DFT results

HSE06 on r²SCAN geometries run on α-Ga₂O₃ (R-3c) with a 3.12% Ti fraction on the Ga sublattice (1.3×10²¹ cm⁻³), periodic array of neutral dopants, undoped r2SCAN lattice, site symmetry 1, no SOC (remark: not checked against measurements; another form is close in energy, and other methods may prefer it) finished: mean energy of the second-lowest minority-spin Ti d level in the conduction band above the valence band edge = 7.87 eV, onset of the second-lowest minority-spin Ti-d level in the conduction band above E_VBM = 7.73 eV, top of the second-lowest minority-spin Ti d level in the conduction band above the valence band edge = 8.05 eV, fractional occupancy of the second-lowest Ti d-derived level in the conduction band, minority spin = 0.0 %, localisation on Ti of the next-to-lowest minority-spin Ti d level in the conduction band = 47 %